DFT results

compound & case & functional & remark & result \\
\hline
InP (F-43m) at a substitutional S doping level of 6.1×10²⁰ cm⁻³ (P-site dopant fraction x = 3.12%) & periodic array of neutral dopants, at the undoped r2SCAN+rVV10 lattice, no spin-orbit coupling & LAK on r2SCAN geometries & the same calculation in HSE06 missed its lab check & calculated energy gap change of the dopant-free host with an equal number of excess electrons in a homogeneous neutralizing background -0.005 eV \\
bulk Si (Fd-3m) containing B_Si defects at a site fraction of 1.56% (7.7×10²⁰ cm⁻³) & periodic array of neutral dopants, at the undoped r2SCAN lattice, no spin-orbit coupling & HSE06 on r2SCAN geometries & this method missed its lab check & calculated carrier-induced bandgap shift at matched hole density (undoped host, uniform neutralising background) -0.007 eV; conductivity effective mass of the undoped host with an equal hole concentration in jellium 0.367 m₀; bare plasma energy of the undoped host with the same number of holes in jellium 1.70 eV \\